Calculated properties

r2SCAN+rVV10 gives the band of the free N-H stretch of hydrogen-bonded NH2 bonded to Si (the lower in wavenumber of 2 such; one mode per cell) at the reacting site before the step N-H* + N-Hf(NH2)3* → (N)2Hf(NH2)2* + NH3 (earlier: HfCl4 binds at N-H and loses Cl as HCl, then NH3 replaces the grafted group's Cl with NH2, releasing HCl (three times)) on β-Si₃N₄(0001) functionalized with NH₂ at 6.0/nm² and NH at 6.0/nm² (supercell cross-section 1.5 nm²) a mean length of the stretching bonds of 1.015 Å and a Cartesian force constant between the bond's two atoms (along the bond) of 40.7 eV/Å².

HSE06 ΔSCF on r2SCAN+rVV10 geometries predicts that an N atom (in C10H31N5Ta; bonded to 2 C and Ta; one of 4 alike) of reacted Ta(NMe2)5 (turned into C10H31N5Ta (with H from the slab, on Hf and O)) on hydroxylated m-HfO₂(-111) slab with 2.3 singly coordinated and 2.3 bridge-bonded OH groups per nm² of surface (at a coverage of 0.76/nm²) (remark: not checked against measurements; other products may be lower) has a core-level N 1s binding-energy shift (relative to N bonded to 2 C and Ta in gaseous Ta(NMe2)5, a mean over 5 such atoms) of -0.60 eV.